Computed values

## Ag2In3Sn3 (space group C222)
HSEsol results
calculated band-gap energy: 0.0 eV